DFT results

crystal & space group & system & theory & ionisation energy [eV] \\
\hline
wurtzite LiBr & - & (10$\bar{1}$0) facet, d$_{slab}$ = 14.3 Å & r2SCAN+rVV10 & 7.42 \\
Mg$_{2}$Ta$_{2}$O$_{7}$ & P$\bar{1}$ & (010) facet, d$_{slab}$ = 15.4 Å & PBEsol & 6.74 \\
GaAl$_{4}$AsSb$_{4}$ & Imm2 & (100) facet, d$_{slab}$ = 8.6 Å & rev-vdW-DF2 & 5.07 \\
CsZnBr$_{3}$ & C2/m & (001) facet, d$_{slab}$ = 17.4 Å & PBEsol & 6.23 \\